Simulation summary

* a-InGaZnO4 (low density, 5.53 g/cc), Ga atom (bonded to 4 O at 1.86 to 1.88 Å), defect-free quenched configuration #2: r2SCAN with semicore states (remark: such values missed their lab check; a learned potential made the glass) C_Q (e²qQ/h) of ⁷¹Ga -17.7 MHz